BaIrRhSi2 (I-4m2), neutral Ir-on-Si antisite, 25-atom cell | r2SCAN | average nearest-neighbor outward relaxation at the defect site -0.126 angstrom | largest host-atom relaxation distance 0.320 angstrom
orthorhombic TaNb2Mo3 (Pmma), neutral Ta antisite on the Mo site (Ta_Mo) (site 2 of 3), 24 atoms/cell | HSEsol | near-Fermi-level density of states (DOS, window half-width ≈ 0.4 eV) 0.684 states/eV per atom
(001)-oriented orthorhombic La3PAs2 surface (Immm), slab thickness = 12.9 Å | WC | near-Fermi-level density of states (DOS, window half-width ≈ 0.2 eV) 0.230 states/eV per atom
(10-10)-oriented hexagonal Zr2Ga surface (P63/mmc), slab thickness = 4.2 Å | LDA | computed energy band gap 0.00 eV; vs experiment: bulk Zr2Ga (C16, I4/mcm): band gap = 0 eV (a metal, no gap)
Mo3GeSi5 (Imm2) | HSE06 | near-Fermi-level density of states (DOS, window half-width ≈ 0.2 eV) 0.053 states/eV per atom
YScRu3Ni (R3m) | PBEsol | average volume per atom 15.9 A^3/atom
(110)-oriented tetragonal SrLa5In4 surface (P4/mmm), slab thickness = 5.5 Å | r2SCAN | average nearest-neighbour interatomic distance 3.400 angstrom | film thickness (nucleus to nucleus) 3.362 angstrom | minimum interatomic distance 3.303 angstrom
monoclinic SrAgAuSnS4 (C2) | AM05 | average volume per atom 24.5 A^3/atom
cubic Ti6PdAu (Pm-3), Pt at the Pd position (Pt_Pd), 1/4 substitution | PBEsol | near-Fermi-level density of states (DOS, window half-width ≈ 0.4 eV) 1.185 states/eV per atom
LuAlO3 (Imma), Pb substituting for Al, 1 in 8 | PBEsol | M_tot per cell 0.994 μB | max. atomic spin moment m_s 0.194 μB
rhombohedral Zr6NbC7 (R-3m), neutral vacant Zr site (Va_Zr) (site 2 of 3), 42-atom simulation cell, with respect to the elemental phases | r2SCAN+SOC (remark: doubtful: it includes the strain energy of another functional's geometry) | defect formation enthalpy ΔH_f 8.31 eV
(10-10)-oriented hexagonal Y3IrAu2In3 surface (P-62m), slab thickness = 6.6 Å | LDA (VWN) (remark: doubtful: it includes the strain energy of another functional's geometry) | E_surf 1.46 J/m²
(101)-oriented tetragonal Tl2SeI4 surface (I4/mmm), slab thickness = 11.7 Å | HSE06 | IP 5.85 eV
cubic CaLaZnIn (F-43m), Pb at the In position (Pb_In), 1/8 substitution | PBEsol | energy of substitution -0.19 eV
monoclinic Rh2Ga5 (C2/c) | HSE06 (remark: doubtful: it includes the strain energy of another functional's geometry) | E_f -0.63 eV per atom
WIr3 (Pm-3m), (111) surface, 8.9 Å film | WC | near-Fermi-level density of states (DOS, window half-width ≈ 0.2 eV) 0.657 states/eV per atom
trigonal FeCo2F6 (P-31m), Cu at the Co position (Cu_Co), 1/6 substitution | PBEsol | near-Fermi-level density of states (DOS, window half-width ≈ 0.4 eV) 0.905 states/eV per atom | spin polarisation near the Fermi level -4.07 % | M_tot per cell 0.324 μB | max. atomic spin moment m_s 3.688 μB
(11-20)-oriented trigonal Ni2AuSn2 surface (P3m1), slab thickness = 6.4 Å | r2SCAN+rVV10 (remark: doubtful) | near-Fermi-level density of states (DOS, window half-width ≈ 0.2 eV) 0.586 states/eV per atom
hexagonal iron tetraboride (P63/mmc) | r2SCAN | magnetic moment per atom 0.23 μB per atom
trigonal Ga3PSb2 (P3m1), neutral vacant Sb site (Va_Sb) (site 2 of 2), 24 atoms/cell | PBEsol | near-Fermi-level density of states (DOS, window half-width ≈ 0.4 eV) 0.169 states/eV per atom
(10-10)-oriented rhombohedral BaLa3 surface (R-3m), slab thickness = 10.8 Å | HSE06 (remark: doubtful: it includes the strain energy of another functional's geometry) | E_surf 0.56 J/m²
MgAg2Cu (I-4m2), (100) surface, 5.9 Å film | LDA | vacuum work function 4.37 eV
(110)-oriented tetragonal Sc5Ru4In surface (P4/mmm), slab thickness = 9.1 Å | mBEEF (remark: doubtful: it includes the strain energy of another functional's geometry) | E_surf 1.80 J/m²
tetragonal HfAlC2 (P4/mmm) | PBEsol | E_f -0.07 eV per atom